Simulation summary

WC run on BiPRh2S2 (P21, monoclinic) (remark: doubtful: it includes the strain energy of another functional's geometry) finished: ΔH_mix relative to RhBiS (P213) and RhPS (P213) = 104.8 meV per atom
optB88-vdW run on Au2Zn4Zr3 (C2/m, monoclinic), (001)-oriented surface, 14.0 Å thick film finished: work function = 3.93 eV
DFT-PBEsol run on Ca2GeZn3 (Pmc21, orthorhombic), (110)-oriented surface, 7.6 Å thick film finished: mean nearest-neighbour distance = 2.669 Å, distance between the top and bottom atomic planes of the slab = 6.519 Å, shortest interatomic distance d_min = 2.439 Å
DFT-HSE06 run on IrIn2 (I4/mcm), (100) surface, 12.8 Å film (remark: doubtful: it includes the strain energy of another functional's geometry) finished: specific surface energy = 1.16 J/m2
rVV10 run on BiTeSe4 (P-1), sheet, 1 layer finished: cleavage energy Ecl = 0.48 J/m2
DFT-HSE06 run on MoTe2 (P-6m2), As substituting for Te (site 2 of 3), 4.17% As (remark: doubtful) finished: theoretical largest Eg near the Fermi energy = 0.853 eV, total spin moment per cell = 0.500 μB, highest spin magnetic moment among all atomic sites = 0.132 μB [experiment: undoped MoTe2 (phase not stated): band gap 1.0 eV (approximate)]
DFT-PBEsol run on Fe3Nb3O11S (P1, triclinic), middle dopant pair (remark: not the ground state) finished: lattice parameter a = 7.744 Å, b = 7.919 Å, lattice parameter c = 8.772 Å, shortest S–S distance = 3.172 Å
DFT-PBEsol run on In2SbTi5 (I4/mmm, tetragonal), neutral antimony-on-indium antisite defect (Sb_In), 32-atom host supercell finished: density of states N(E) averaged over approximately EF ± 0.4 eV = 0.845 states/eV per atom
r2SCAN+rVV10 run on Zr2N2Te (P63/mmc), Cl substituting for Te, 1 in 6 finished: substitution energy E_sub = -1.52 eV
r2SCAN+rVV10+SOC run on Pb5S5SnTe (P3m1, trigonal) finished: theoretical energy gap between occupied and unoccupied states = 0.029 eV
DFT-r2SCAN run on Ga2Ni2Sr (P4/nmm, tetragonal), (100)-oriented surface, 6.3 Å thick film finished: density of states N(E) averaged over approximately EF ± 0.2 eV = 0.492 states/eV per atom
DFT-HSE06 run on AgBO4Zn2 (I-42m, tetragonal), (100)-oriented surface, 4.7 Å thick film finished: theoretical electronic band gap = 2.55 eV
DFT-HSE06 run on BaPt2GeBi (P21/m), (010) surface, 9.3 Å film finished: density of states N(E) averaged over approximately EF ± 0.2 eV = 0.374 states/eV per atom
DFT-HSE06 run on CuFeHf2 (P4/mmm, tetragonal), (110)-oriented surface, 8.8 Å thick film (remark: doubtful: it includes the strain energy of another functional's geometry) finished: specific surface energy = 1.86 J/m2
DFT-HSE06 run on KNbO3 (Amm2, orthorhombic), cadmium at the potassium position (Cd_K), substituted fraction x = 1/6 finished: theoretical largest Eg near the Fermi energy = 3.075 eV, theoretical energy gap between occupied and unoccupied states = 0.000 eV
DFT-PBEsol run on L12 PtNi3 (Pm-3m), (311) surface, 5.4 Å film finished: work function = 4.92 eV
DFT-HSE06 run on As2SeSiY4 (I-4m2, tetragonal) finished: density of states N(E) averaged over approximately EF ± 0.2 eV = 0.101 states/eV per atom
MS0 run on AsAuTe (C2/m, monoclinic), (100)-oriented surface, 17.7 Å thick film (remark: doubtful) finished: density of states N(E) averaged over approximately EF ± 0.2 eV = 0.342 states/eV per atom
mTASK run on V3Al (P4/mmm), Ta substituting for V (9-fold site), 8.33% Ta finished: density of states N(E) averaged over approximately EF ± 0.4 eV = 0.703 states/eV per atom
r2SCAN+D3(BJ)-ATM run on AgS2Ta (P63/mmc, hexagonal), (10-10)-oriented surface, 11.4 Å thick film (remark: doubtful: it includes the strain energy of another functional's geometry) finished: specific surface energy = 1.22 J/m2
HSEsol run on Bi2PdSn6 (P31m, trigonal), lead at the bismuth position (Pb_Bi), substituted fraction x = 1/6 finished: density of states N(E) averaged over approximately EF ± 0.4 eV = 0.377 states/eV per atom
MACE-MPA-0 (machine-learned potential) run on BaInPt2 (P63/mmc, hexagonal) finished: GH = 26.44 GPa, isotropic Young's modulus in the Voigt–Reuss–Hill (VRH) scheme = 69.36 GPa, C11 = 129.5 GPa, C12 = 61.74 GPa, C13 = 27.79 GPa, C33 = 83.93 GPa
DFT-r2SCAN run on Al6Sc2Zr (P6/mmm, hexagonal), neutral aluminum-on-zirconium antisite defect (Al_Zr), supercell size: 54 atoms, reference: pure elements finished: formation energy E_f = 1.75 eV
DFT-r2SCAN run on AgBS2 (R3c), Sb substituting for S (4-fold site), 1 in 12 finished: substitution energy E_sub = 2.43 eV
DFT-PBEsol run on AlMoV6 (Pm-3, cubic), neutral missing aluminum atom (Va_Al), 32-atom host supercell finished: density of states N(E) averaged over approximately EF ± 0.4 eV = 1.224 states/eV per atom
HSE03 run on C3Nb2TaTi (R3m, rhombohedral), (11-20)-oriented surface, 7.8 Å thick film finished: work function = 3.56 eV
BLYP run on Cd2HgTe4Zn (R3m, rhombohedral), gallium at the mercury position (Ga_Hg), substituted fraction x = 1/4 finished: theoretical energy gap between occupied and unoccupied states = 0.000 eV
BEEF-vdW run on trilayer nickelate La4Ni3O8, chromium at the nickel position (Cr_Ni) (site 1 of 2), substituted fraction x = 1/6 finished: density of states N(E) averaged over approximately EF ± 0.4 eV = 0.182 states/eV per atom, near-EF spin polarization = -7.13 %, total spin moment per cell = 6.65 μB
DFT-PBEsol run on ordered Ge1.5Si3.5C (Cm, monoclinic) finished: density of states N(E) averaged over approximately EF ± 0.4 eV = 0.086 states/eV per atom
PET-OMat-S (machine-learned potential) run on fluorite-type BaF2, cesium at the barium position (Cs_Ba), substituted fraction x = 1/8 finished: substitution energy E_sub = 6.39 eV
DFT-PBEsol run on La3Ni2Si3 (Cmcm, orthorhombic), (110)-oriented surface, 7.6 Å thick film finished: work function = 3.11 eV
DFT-r2SCAN run on HfN3Y2 (I4/mmm, tetragonal), tantalum at the yttrium position (Ta_Y), substituted fraction x = 1/10 finished: lattice parameter a = 3.339 Å, lattice parameter c = 14.14 Å, mean distance between the dopant and its 6 nearest neighbours = 2.272 Å, relative change in volume per atom = -2.547 %